DFT results

Formula	Symmetry	System	Functional	Remark	Result
rhombohedral Bi2Te3	R-3m	Sn on Bi's site	DD-RSH-CAM	spin-orbit coupling matters here, and is left out; may be too deep; this method missed its lab check	transition level above valence band (0/-1) 0.12 eV; transition level below conduction band (0/-1) 0.58 eV
amorphous In-Zn mixed oxide with a molar In-to-Zn ratio of 1:1	-	In atom (bonded to 6 O; 3.04 Å from the defect) at interstitial H (charge -1; as a hydroxyl; nearest metals Zn at 2.5 Å, Zn at 2.7 Å, In at 2.8 Å, In at 2.8 Å and In at 3.0 Å)	DFT-r2SCAN	not checked against measurements; a learned potential made the glass; it may ionize in a larger cell; metals trap two of the electrons, and in HSE06 such forms are almost never as stable as charge +1; without the cell's charged background, about 0.2 eV higher per unit of positive charge; with the core hole its sign may differ	initial-state In 1s binding-energy shift (relative to its element's mean in the defect-free film) -0.22 eV; initial-state In 1s binding-energy shift (relative to the same atom without the defect) 0.01 eV
dissociation of adsorbed MoOCl4 into adsorbed MoOCl3 and adsorbed Cl on the Si-terminated (110) surface of Mo3Si precovered with 7.4 Cl per nm²	-	1.35 nm² cell	RPBE//rev-vdW-DF2	the layer rearranges into a higher form than its reference, and a lower one may exist; any barrier to entering the layer is left out; only an estimate, as no saddle converged	energy of the transition state relative to the gas-phase reactant 3.23 eV
hexagonal AlTi2N	P63/mmc, no. 194	interstitial O (O_i) diffusion	PBEsol on rescaled r2SCAN geometries	not checked against measurements	migration barrier for diffusion in three dimensions (without zero-point energy) 5.25 eV; migration barrier for diffusion in three dimensions (with zero-point energy from r2SCAN) 5.25 eV
cubic AlGa3P4	P-43m, no. 215	Mo interstitial, an ordered alloy	DFT-r2SCAN	-	Bader charge of the Mo atom (defect charge +2) 0.67 e; Bader charge of the Mo atom (defect charge +1) 0.49 e; Bader charge of the Mo atom (defect charge 0) 0.31 e
Al2O3/GaN(0001) interface	-	Ga atom (bonded to 1 O at 1.85 Å and 2 N at 1.90 to 1.91 Å; 2.3 Å from the defect's centre; 0.6 Å into the GaN from the interface at the Ga face (0001) of GaN) at an N vacancy with added F (charge +2; 1.3 Å into the GaN from the interface at the Ga face (0001) of GaN) in a stack	HSE06 ΔSCF	atoms' shifts narrowly missed their lab check; one small model of the interface; the glass has partly ordered	core-level Ga 2p binding-energy shift (relative to the mean line inside the GaN without the defect) 2.07 eV
cubic cobalt monosilicide	P213, no. 198	freestanding 1.75 nm thick membrane with (100) surface orientation, made, 32 atomic layers, both faces Co/Si-terminated and cut 0.87 Å above the next Co/Si layer, with 5.2 H atoms/nm² adsorbed in an ordered layer on the top face	RPBE on rescaled r2SCAN geometries	functionals differ widely on its moments	largest atomic magnetic moment 0.80 μB; lowest atomic magnetic moment (negative if opposed to the largest) -0.06 μB; net sum of the atomic magnetic moments (per 33-atom cell) 1.27 μB
amorphous Ga-Zn mixed oxide with a molar Ga-to-Zn ratio of 1:5	-	O atom (bonded to 4 Zn; 2.77 Å from the defect) at an O vacancy holding one H (charge +1; as H on metal; the missing O was bonded to 4 Zn; nearest metals Zn at 1.9 Å, Zn at 2.0 Å, Zn at 2.0 Å, Zn at 2.4 Å and Zn at 3.1 Å)	DFT-r2SCAN	not checked against measurements; a learned potential made the glass; without the cell's charged background, about 0.2 eV higher per unit of positive charge; with the core hole its sign may differ	initial-state O 1s binding-energy shift (relative to its element's mean in the defect-free film) 0.06 eV; initial-state O 1s binding-energy shift (relative to the same atom without the defect) 0.20 eV
amorphous Ta2O5 with 4.7 OH per nm²	-	reaction O-H* + O-AlCl2* → (O)2AlCl* + HCl (later ligand exchange; following O-H* + AlCl3 → O-AlCl2* + HCl; the grafted Al is bonded to one O and two OH of the surface), 1.27 nm² cell	HSE06-D3(BJ)//r2SCAN+rVV10	not checked against measurements; one patch of a glass that a learned potential made	reaction energy (to the separated products) 1.47 eV; reaction energy (to the adsorbed products, before desorption) 1.13 eV; desorption energy of the gaseous product 0.35 eV
Pca2₁ Hf0.75Zr0.25O2 with 6.25% Mg on cation sites, compensated by vacancies on 3.12% of O sites	-	stress-free, one quasi-random Hf23Zr7Mg2O62 cell, single domain, axis 1 the long one and 3 along the polarization as counted from fluorite	DFT-HSE06	not checked against measurements	elastic constant C44 81 GPa; elastic constant C55 77 GPa; elastic constant C66 106 GPa
cubic gallium antimonide	F-43m, no. 216	lattice Sb atom given an initial recoil energy, bonded to 4 Ga, 144-atom cell at 0 K, kicked along [0.75 0.4 1], 54° from pointing at a bonded neighbour, on a line that passes 1.4 Å from the Sb atom 4.1 Å ahead, one trajectory after a recoil of 13.1 eV	r2SCAN molecular dynamics	-	number of vacant Ga sites left 0.00; number of vacant Sb sites left 0.00; number of atoms left out of place (interstitial, shifted or on another element's site) 2; number of atoms that took a like atom's site 1; final distance of the struck atom from its site 4.4 Å
pristine Cu(110)	-	surface Cu atom (bonded to 7 Cu, and to C of the adsorbate; 0.1 Å above the adsorbate-free surface's top heavy atom; Cu-Cu 2.48 to 2.53 Å, Cu-adsorbate C 1.82 Å) beside the adsorbed product of the step CoCp(CO)2 → Co(C5H5)(CO)* + CO*, coverage 0.93 per nm²	r2SCAN ΔSCF on r2SCAN+rVV10 geometries	its lab check passed, but had no case like this; the product may have lower forms	core-level Cu 2p3/2 binding energy (from the Fermi level, calibrated to one measured line) 933.35 eV; core-level Cu 2p3/2 binding-energy shift (relative to the substrate's own line) 0.54 eV; initial-state part of the Cu 2p3/2 shift (relative to the substrate's own line) 0.78 eV; final-state (screening) part of the Cu 2p3/2 shift (relative to the substrate's own line) -0.24 eV
atomic C adsorbed on stepped Rh(211)	-	1.4 C atoms/nm², most stable site	rev-vdW-DF2	-	height of C above the clean surface's top atoms -0.49 Å; distance from C to the nearest Rh 1.96 Å; Bader charge of C -0.48 e
α-cristobalite SiO2(101) with 4.9 single silanols per nm²	-	reaction O-Sn(iPr)(NMe2)2* + H2O → O-Sn(iPr)(NMe2)(OH)* + HNMe2 (co-reactant's ligand exchange; following O-H* + Sn(iPr)(NMe2)3 → O-Sn(iPr)(NMe2)2* + HNMe2; the grafted Sn is bonded to one O of the surface), 1.63 nm² cell	r2SCAN+rVV10	charges from the smooth valence density	Bader charge of the reacting Sn atom at the transition state 2.01 e; Bader charge of the reacting N atom at the transition state -1.24 e
ferroelectric LiTaO3	R3c	Er on Ta's site	DFT-HSE06	-	lowest stable charge -2 e
anatase cell of 16 TiO2 units with 2 Y and 1 W occupying Ti positions	-	lowest arrangement found, stress-free	HSE06 on r2SCAN+rVV10 geometries	the same calculation in r2SCAN+rVV10 missed its lab check; the rutile cell can't hold a distortion that may lower it; these methods wrongly put other TiO2 phases below rutile	energy relative to the rutile phase -86.8 meV per formula unit